InSbTe4 in C2/m, (010) surface, 4.3 Å film
functional: mBEEF
calculated band gap: 0.3 eV

Ca2HgBr6 in C2/m, sheet, 3 layers
functional: TASK
calculated band gap: 3.0 eV

TaRuO4 in I41md, (100) surface, 10.2 Å film
functional: HSE06
remark: doubtful
calculated band gap: 0.6 eV

tetragonal HfTaAu(100) surface in P4/nmm, thickness t = 6.9 Å
functional: HSE06
calculated band gap: 0.0 eV

Zr3CoBi in P21/m, (001) surface, 13.9 Å film
functional: HSEsol
calculated band gap: 0.0 eV

cubic TaRuFeAl(110) surface in F-43m, thickness t = 8.5 Å
functional: HSE06
calculated band gap: 0.0 eV

rhombohedral Sc2O3 in R-3c
functional: HSE06
calculated band gap: 6.0 eV
observed: Sc2O3 (cubic, Ia-3): band gap = 6.0 eV

hexagonal Ca2RhZn3(10-10) surface in P63/mmc, thickness t = 4.6 Å
functional: HSE06
calculated band gap: 0.0 eV

tetragonal LiFeCl4(100) surface in I-4, thickness t = 5.6 Å
functional: PBEsol
calculated band gap: 1.4 eV

tetragonal CdCoOS(101) surface in P4/nmm, thickness t = 10.2 Å
functional: HSE06
remark: doubtful
calculated band gap: 1.8 eV

orthorhombic BaSrMgAs2 in Cmc21
functional: HISS+SOC
calculated band gap: 1.7 eV

rhombohedral Y2CI2 in R-3m, two-dimensional (2D) nanosheet, 1 ML
functional: HSE06+D3
calculated band gap: 1.2 eV

trigonal KAsSeO6 in P312
functional: HSE06
calculated band gap: 5.0 eV

tetragonal La4Ag3Sn(100) surface in I4/mmm, thickness t = 13.5 Å
functional: PBEsol
calculated band gap: 0.0 eV

LaYAu4, thin (101)-oriented layer, with a thickness of about 10 Å
functional: HSE06
calculated band gap: 0.0 eV

tetragonal Zn5S2Te3(100) surface in I-4m2, thickness t = 8.2 Å
functional: HSE12s
calculated band gap: 2.4 eV